First-principles data

* Al(CH₃)₃* dissociation to Al(CH₃)₂* + CH₃* on CH₃-precovered Ru(101̄5) (7.4 CH₃ nm⁻²), surface cell area 1.35 nm²: rev-vdW-DF2 (remark: the layer rearranges into a higher form than its reference, and a lower one may exist) d(Al–C) at the transition state for the bond being cleaved 2.76 Å, imaginary frequency of the transition state (magnitude, rigid slab) 42 cm-1, transition-state net Bader charge of the adsorbate 0.53 e, ZPVE correction to the forward barrier height 0.00 eV
* the reaction Al(iPr-amd)(CH3)2* → Al(iPr-amd)(CH3)* + CH3* on Al-terminated Ni2Al3(10-11), iPr-amd: N,N'-diisopropylacetamidinate: rev-vdW-DF2 (remark: the barrier may be too low, as DFT didn't follow the whole path; the barrier may be far too high, as the path may not begin at the reactant's lowest pose) d(Al–C) at the transition state for the bond being cleaved 2.54 Å, imaginary frequency of the transition state (magnitude, rigid slab) 61 cm-1, transition-state net Bader charge of the adsorbate -1.16 e, ZPVE correction to the forward barrier height 0.04 eV